Simulation summary

Calculations on the nearest metal to an H on metal at an O vacancy holding one H (charge +1) in amorphous 1:3:2 indium-gallium-zinc oxide with LAK ΔSCF on r2SCAN geometries (remark: not checked against measurements; a learned potential made the glass; without the cell's charged background, about 0.2 eV higher per unit of positive charge; some sites include a lasting rearrangement of the glass) yield an average Ga 2p chemical shift at 18 gallium sites from the mean gallium binding energy in the defect-free film of 0.34 eV, a lowest shift in Ga 2p core-electron binding energy (ΔCEBE) among 18 gallium sites, measured from the gallium mean in the defect-free film of -0.04 eV, a ΔBE(Ga 2p) relative to the Ga mean in the defect-free film (max of 18 Ga sites) of 0.80 eV and an average Ga 2p BE shift for the 14 sites with 3 O and 1 H nearest neighbors (vs. the Ga mean in the defect-free film) of 0.34 eV.

With HSE06 ΔSCF on r2SCAN geometries, we obtain for C on O's site next to Ga on Al's site in α-Al2O3 in R-3c (charge +2, atom: Ga with 5 O at 1.92 to 2.12 Å and 1 C at 1.98 Å, part of the defect) (remark: such values missed their lab check, which had only other elements) a Ga 2p binding energy minus that of gallium substituting for aluminum in charge state 0 of 0.24 eV.

Calculations on a Ga atom (with a share of the trapped electrons; neighbours O at 1.84, 1.87 and 1.90 Å; nearest metal In at 2.63 Å; 1.93 Å from the defect) at an O vacancy (charge 0; the missing O was bonded to 1 In, 1 Ga and 2 Zn; nearest metals In at 1.6 Å, Ga at 1.9 Å, Zn at 2.1 Å, Zn at 2.1 Å and Zn at 3.5 Å) in amorphous 1:3:6 indium-gallium-zinc oxide with r2SCAN ΔSCF (remark: not checked against measurements; a learned potential made the glass) yield an E$_B$(Ga 2p) − ⟨E$_B$(Ga 2p, defect-free film)⟩ of -0.03 eV.

Calculations on a Ga atom (neighbours O at 1.81, 1.82 and 1.83 Å; H at 1.68 Å; nearest metal Ga at 2.96 Å; 1.68 Å from the defect) at an O vacancy holding one H (charge +1; as H on metal; the missing O was bonded to 3 Ga; nearest metals Ga at 1.9 Å, Ga at 1.9 Å, Ga at 2.2 Å, Ga at 3.2 Å and Ga at 3.4 Å) in amorphous Ga2O3 with LAK ΔSCF on r2SCAN geometries (remark: not checked against measurements; a learned potential made the glass; without the cell's charged background, about 0.2 eV higher per unit of positive charge) yield an E$_B$(Ga 2p) − ⟨E$_B$(Ga 2p, defect-free film)⟩ of 0.15 eV.

Calculations on a Ga atom (neighbours O at 1.82, 1.88, 1.90, 2.02 and 2.16 Å; nearest metal Zn at 2.91 Å) in amorphous 5:1:6 indium-gallium-zinc oxide (undefected host, quenched structure no. 6) with r2SCAN ΔSCF (remark: not checked against measurements; a learned potential made the glass) yield an E$_B$(Ga 2p) − ⟨E$_B$(Ga 2p, defect-free film)⟩ of -0.02 eV.

With HSE06 ΔSCF on r2SCAN geometries, we obtain for a Ga atom (with a share of the trapped electrons; neighbours O at 1.86, 1.95 and 1.97 Å; nearest metal In at 2.62 Å; 1.04 Å from the defect) at an O vacancy (charge 0; the missing O was bonded to 2 In and 2 Ga; nearest metals Ga at 1.0 Å, Ga at 2.2 Å, In at 2.2 Å, In at 2.8 Å and Ga at 3.2 Å) in non-crystalline In-Ga oxide of metal composition In:Ga = 1:5 (remark: not checked against measurements; a learned potential made the glass) an E$_B$(Ga 2p) − ⟨E$_B$(Ga 2p, defect-free film)⟩ of -0.27 eV.

With LAK ΔSCF on r2SCAN geometries, we obtain for a Ga atom (neighbours O at 1.84, 1.85 and 1.89 Å; H at 1.55 Å; nearest metal Ga at 3.00 Å; 1.55 Å from the defect) at an O vacancy holding two H (charge 0; as two H on metals; the missing O was bonded to 1 In and 2 Ga; nearest metals In at 1.9 Å, Ga at 2.0 Å, Ga at 2.5 Å, Ga at 3.2 Å and Ga at 3.6 Å) in amorphous 2:3:1 indium-gallium-zinc oxide (remark: not checked against measurements; a learned potential made the glass; includes a lasting rearrangement of the glass) an E$_B$(Ga 2p) − ⟨E$_B$(Ga 2p, defect-free film)⟩ of 0.01 eV.

Calculations on a Ga atom (with a share of the trapped electrons; neighbours O at 1.91, 1.93 and 1.97 Å; nearest metal Zn at 2.56 Å; 3.16 Å from the defect) at interstitial H (charge -1; as a hydroxyl; nearest metals Ga at 2.4 Å, Ga at 2.6 Å, Zn at 2.7 Å, Ga at 2.8 Å and In at 3.0 Å) in amorphous In-Ga-Zn oxide (In:Ga:Zn = 1:4:1) with r2SCAN ΔSCF (remark: not checked against measurements; a learned potential made the glass; it may ionize in a larger cell; metals trap two of the electrons, and in HSE06 such forms are almost never as stable as charge +1; without the cell's charged background, about 0.2 eV higher per unit of positive charge) yield an E$_B$(Ga 2p) − ⟨E$_B$(Ga 2p, defect-free film)⟩ of -1.13 eV.

With HSE06 ΔSCF, we obtain for a Ga atom (bonded to 4 O at 1.85 to 1.87 Å; 3.8 Å from the defect's centre; 1.8 Å into the amorphous InGaZn4O7 from the interface) at an O vacancy with added 2 H (charge +4; 2.0 Å into the amorphous InGaZn4O7 from the interface) in a stack of amorphous HfO$_2$ on an amorphous InGaZn$_4$O$_7$ substrate (remark: atoms' shifts narrowly missed their lab check; one small model of the interface; includes a wider rearrangement of the stack; the passivant doesn't stay bonded at the defect) a Ga 2p CLS vs. mean BE inside defect-free a-InGaZn$_4$O$_7$ of 0.64 eV.

Calculations on a Ga atom (neighbours O at 1.81, 1.84 and 1.85 Å; H at 1.69 Å; nearest metal Zn at 2.87 Å; 1.69 Å from the defect) at an O vacancy with one H 3.4 Å away (charge -1; as H on metal; the missing O was bonded to 1 Ga and 3 Zn; the metals nearest to the vacant site are Zn at 1.5 Å, Ga at 1.6 Å, Zn at 2.8 Å, Zn at 3.3 Å and Zn at 3.4 Å) in amorphous In-Ga-Zn oxide (In:Ga:Zn = 1:1:2) with HSE06 ΔSCF on r2SCAN geometries (remark: not checked against measurements; a learned potential made the glass; metals trap two of the electrons, and in HSE06 such forms are almost never as stable as charge +1; without the cell's charged background, about 0.2 eV higher per unit of positive charge) yield an E$_B$(Ga 2p) − ⟨E$_B$(Ga 2p, defect-free film)⟩ of 0.40 eV.

Calculations on the complex formed by zinc substituting for gallium and arsenic substituting for nitrogen in alpha-GaN (charge +1, atom: Ga with 3 N at 1.91 to 1.94 Å and 1 As at 2.30 Å, 2.3 Å from the defect) with HSE06 ΔSCF on r2SCAN geometries (remark: such values missed their lab check, which had only other elements; the ground state's spin is unsure) yield a ΔBE(Ga 2p) vs. defect-free bulk of 0.48 eV.

Calculations on a Ga atom (neighbours O at 1.83, 1.85, 1.87 and 1.92 Å; nearest metal Ga at 3.13 Å; 2.21 Å from the defect) at interstitial H (charge +1; as a hydroxyl; nearest metals Ga at 2.2 Å, Ga at 2.4 Å, Zn at 2.5 Å, Zn at 2.7 Å and Zn at 2.9 Å) in non-crystalline Ga-Zn oxide of metal composition Ga:Zn = 1:2 with LAK ΔSCF on r2SCAN geometries (remark: not checked against measurements; a learned potential made the glass; without the cell's charged background, about 0.2 eV higher per unit of positive charge) yield an E$_B$(Ga 2p) − ⟨E$_B$(Ga 2p, defect-free film)⟩ of 0.40 eV.